Calculations on a Li_Al center in InAl7N8 (space group Cm) (an ordered alloy, on the 2a site with 4 N neighbours at a mean 1.91 Å) with DD-RSH-CAM yield a shortest Li–N separation, defect charge 0 of 1.91 Å, an off-center displacement of Li (charge state 0) of 0.20 Å, a shortest Li–N separation, defect charge -1 of 2.00 Å, an off-center displacement of Li (charge state -1) of 0.23 Å, a shortest Li–N separation, defect charge -2 of 2.04 Å and an off-center displacement of Li (charge state -2) of 0.01 Å.

Calculations on a Li_Al center in wurtzite AlN (space group P63mc) with DD-RSH-CAM yield a shortest Li–N separation, defect charge +1 of 1.86 Å and an off-center displacement of Li (charge state +1) of 0.16 Å.